DFT results

At the r2SCAN meta-GGA level, the Pt-Cu-Al compound PtCuAl2 (I4/mmm, #139) shows a ρλ figure of merit for basal-plane transport of 10.79 10⁻¹⁶ Ω m² and a bulk resistivity × MFP, c direction of 10.56 10⁻¹⁶ Ω m².
According to r2SCAN meta-GGA, anti-NiAs-type niobium mononitride has a ρλ figure of merit for basal-plane transport of 28.95 10⁻¹⁶ Ω m² and a bulk resistivity × MFP, c direction of 20.47 10⁻¹⁶ Ω m².
At the optB88-vdW level, fcc palladium (+1.6% uniaxial strain along [111], other dimensions held) shows a ρλ figure of merit for basal-plane transport of 4.236 10⁻¹⁶ Ω m², a bulk resistivity × MFP, c direction of 4.899 10⁻¹⁶ Ω m², an E_strain of 2.991 meV atom⁻¹ and a uniaxial stress σ (positive in tension) of 3.816 GPa.
At the GGA-PBEsol level, ordered Ta0.5Nb0.5C (P-6m2, #187) shows a ρλ figure of merit for basal-plane transport of 11.12 10⁻¹⁶ Ω m² and a bulk resistivity × MFP, c direction of 5.803 10⁻¹⁶ Ω m².
At the AM05 level, fluorite-type cobalt disilicide (+2% biaxial strain in the (001) plane, other dimensions held) shows a ρλ figure of merit for basal-plane transport of 9.230 10⁻¹⁶ Ω m², a bulk resistivity × MFP, c direction of 9.736 10⁻¹⁶ Ω m², an E_strain of 12.56 meV atom⁻¹ and an average in-plane stress (σxx + σyy)/2 (tensile > 0) of 7.834 GPa.
According to BEEF-vdW, the zirconium nitride Zr2N (P-3m1, #164) has a ρλ figure of merit for basal-plane transport of 10.62 10⁻¹⁶ Ω m² and a bulk resistivity × MFP, c direction of 8.945 10⁻¹⁶ Ω m².
According to r2SCAN meta-GGA, La3Sn (I4/mmm) has a ρλ figure of merit for basal-plane transport of 10.74 10⁻¹⁶ Ω m² and a bulk resistivity × MFP, c direction of 14.81 10⁻¹⁶ Ω m².
According to r2SCAN+D3(BJ)-ATM, the hafnium zinc silicide HfZn2Si (P4/mmm, #123) has a ρλ figure of merit for basal-plane transport of 11.72 10⁻¹⁶ Ω m² and a bulk resistivity × MFP, c direction of 16.08 10⁻¹⁶ Ω m².
According to GGA-PBEsol, W2RuAl (I4/mmm) has a ρλ figure of merit for basal-plane transport of 7.574 10⁻¹⁶ Ω m² and a bulk resistivity × MFP, c direction of 12.60 10⁻¹⁶ Ω m².
At the r2SCAN meta-GGA level, VP (P63/mmc) (started as wurtzite) shows a ρλ figure of merit for basal-plane transport of 21.40 10⁻¹⁶ Ω m², a bulk resistivity × MFP, c direction of 9.742 10⁻¹⁶ Ω m² and a ΔE relative to the NiAs-type structure of 344.1 meV atom⁻¹.
According to GGA-PBEsol, the Sr-Pt-Zn-Cd compound SrPt2ZnCd (I-4m2, #119) has a ρλ figure of merit for basal-plane transport of 18.28 10⁻¹⁶ Ω m², a bulk resistivity × MFP, c direction of 11.40 10⁻¹⁶ Ω m², a Voigt-Reuss-Hill Poisson ratio ν_VRH of 0.386, a polycrystalline P-wave velocity of 3.427 km/s, a transverse wave speed cT in a polycrystalline solid of 1.475 km/s and a Debye temperature from elastic wave velocities of 180.6 K.
According to GGA-PBEsol, the V-Ru compound V2Ru (P-3m1, #164) has a ρλ figure of merit for basal-plane transport of 11.38 10⁻¹⁶ Ω m², a bulk resistivity × MFP, c direction of 9.530 10⁻¹⁶ Ω m², a Voigt-Reuss-Hill Poisson ratio ν_VRH of 0.306, a polycrystalline P-wave velocity of 6.875 km/s, a transverse wave speed cT in a polycrystalline solid of 3.632 km/s and a Debye temperature from elastic wave velocities of 514.6 K.